Simulation summary

compound & system & method & length of the forming Si–F bond [angstrom] & Mayer bond order of the forming Si-F bond \\
\hline
saddle point for the gas-phase InF$_{3}$ + Si$_{2}$Cl$_{6}$ → In(SiCl$_{3}$)F$_{2}$ + SiCl$_{3}$F silylation reaction & singlet pathway & ωB97X-D3(BJ) & 1.68 & 0.82 \\